[GGA-PBEsol] Cl-doped Σ5 (001) twist grain boundary in fcc Cu, 0.64 nm² per solute atom (remark: only its sign in r2SCAN was checked against measurements): change in ideal work of separation per segregant atom, Rice-Wang thermodynamic model, segregant at its most favourable site on either fracture surface (negative if embrittling) = -2.96 eV
[RPBE] bcc Mo symmetric tilt Σ9 (114)/[1-10] GB with F solute, 0.84 nm² per solute atom (remark: only its sign in r2SCAN was checked against measurements): change in ideal work of separation per segregant atom, Rice-Wang thermodynamic model, segregant at its most favourable site on either fracture surface (negative if embrittling) = -3.16 eV
[r²SCAN] C replacing Si at the Σ5 (210) symmetric tilt boundary about [001] in fluorite-structured NiSi2, 1.30 nm² per solute atom (remark: not checked against measurements; the cut leaves faces that lie above the crystal's plain ones): Rice-Wang change in work of separation per solute atom, solute left in its as-cleaved position (negative if embrittling) = 1.35 eV, change in work of separation per unit area (solute left in its as-cleaved position) = 0.17 J/m², segregation energy at the free surface without solute redistribution after cleavage, zero at a substitutional site in bulk NiSi2 (negative = segregates) = -0.96 eV
[GGA-PBEsol] Zn atom at the [1-100]-axis symmetric tilt grain boundary on the (11-22) plane of hcp Ru, 0.95 nm² per solute atom (remark: only its sign in r2SCAN was checked against measurements): change in ideal work of separation per segregant atom, Rice-Wang thermodynamic model, segregant at its most favourable site on either fracture surface (negative if embrittling) = -1.32 eV
[r²SCAN] O at the Σ3 (112)[1-10] symmetric tilt grain boundary in fcc Rh, one solute atom per 0.71 nm² (remark: only its sign was checked against measurements): change in ideal work of separation per segregant atom, Rice-Wang thermodynamic model, segregant at its most favourable site on either fracture surface (negative if embrittling) = -2.35 eV, W_sep(segregated) − W_sep(clean), solute at the lowest-energy site on either fracture surface = -0.53 J/m²
[GGA-PBEsol] Sb substituting for Si at the (111) twin boundary in MnP-type NiSi, one solute atom per 1.14 nm² (remark: not checked against measurements; the cut leaves faces that lie above the crystal's plain ones): Rice-Wang change in work of separation per solute atom, solute left in its as-cleaved position (negative if embrittling) = -1.23 eV
[RPBE] Cl substituting for Co at the coincidence interface of Si-terminated CoSi2(111) with Ta-terminated WC-type TaN(0001), A = 0.86 nm² per solute, coincidence lattice of 7:12 surface meshes, azimuthal rotation 10.9°, TaN strained by -2.2% and -2.2% (remark: the same calculation in r2SCAN missed its lab check; an idealized interface, with no sites tried inside the TaN; the conductor would break within itself first): solute-induced change in the work of separation per solute atom in the Rice-Wang model, solute on the TaN side after fracture (negative = embrittling) = -4.23 eV
[r²SCAN] S_Al substitutional defect at the (112) symmetric [1-10]-tilt grain boundary in θ-CuAl2, 0.83 nm² per solute atom (remark: not checked against measurements; the fracture surfaces are metastable): Rice-Wang change in work of separation per solute atom, solute left in its as-cleaved position (negative if embrittling) = -1.47 eV, change in work of separation per unit area (solute left in its as-cleaved position) = -0.28 J/m², segregation energy at the free surface without solute redistribution after cleavage, zero at a substitutional site in bulk CuAl2 (negative = segregates) = -1.90 eV
[RPBE] B replacing Si at the Σ5 (310) symmetric tilt boundary about [001] in fluorite-structured CoSi2, 0.89 nm² per solute atom (remark: not checked against measurements; the host has moments that may be an artifact; the fracture surfaces are metastable): change in ideal work of separation per segregant atom, Rice-Wang thermodynamic model, segregant at its most favourable site on either fracture surface (negative if embrittling) = -0.15 eV
[RPBE] Cu at the Ru(0001)/TiN(111) coincidence interface with N-terminated TiN, A = 1.01 nm² per solute, coincidence lattice of 16:13 surface meshes, azimuthal rotation 13.9°, TiN strained by 0.3% and 0.3% (remark: the same calculation in r2SCAN missed its lab check; an idealized interface, with no sites tried inside the TiN): change in ideal work of separation per segregant atom, Rice-Wang thermodynamic model, segregant on the Ru fracture surface (negative if embrittling) = -0.06 eV
[GGA-PBEsol] Cl substituting for Al at the metastable form of the coincidence interface of IrAl(110) with O-terminated α-quartz SiO2(0001), A = 1.27 nm² per solute, coincidence lattice of 10:6 surface meshes, azimuthal rotation 0°, SiO2 strained by 1.4% and -0.6% (remark: the same calculation in r2SCAN missed its lab check; an idealized interface, with no sites tried inside the SiO2; the partner has distorted; the clean interface may be only metastable; a lower, rearranged form isn't counted; the conductor would break within itself first; the fracture surfaces are metastable; the bare oxygen-rich face may have a lower form): solute-induced change in the work of separation per solute atom in the Rice-Wang model, solute on the IrAl side after fracture (negative = embrittling) = -4.30 eV
[GGA-PBEsol] interstitial O at the Σ5 (310)[001] symmetric tilt grain boundary in NiAl with the CsCl structure, 0.78 nm² per solute atom (remark: not checked against measurements): change in ideal work of separation per segregant atom, Rice-Wang thermodynamic model, segregant at its most favourable site on either fracture surface (negative if embrittling) = -1.35 eV
[GGA-PBEsol] Ru(0001)/β-Si3N4(0001) CSL heterointerface containing Mn, A = 1.58 nm² per solute, coincidence lattice of 25:3 surface meshes, azimuthal rotation 30°, Si3N4 strained by 2.6% and 2.6% (remark: the same calculation in r2SCAN missed its lab check; an idealized interface, with no sites tried inside the Si3N4; includes a transfer of charge that parted faces wouldn't have): solute-induced change in the work of separation per solute atom in the Rice-Wang model, solute on the Si3N4 side after fracture (negative = embrittling) = 0.25 eV
[GGA-PBEsol] Ti at the coincidence interface of Rh(111) with N-terminated TiN(111), one solute atom per 1.00 nm², matched at 16:13 surface cells, rotated by 13.9°, TiN strained by -0.4% and -0.4% (remark: the same calculation in r2SCAN missed its lab check; an idealized interface, with no sites tried inside the TiN): change in ideal work of separation per segregant atom, Rice-Wang thermodynamic model, segregant on the Rh fracture surface (negative if embrittling) = 1.16 eV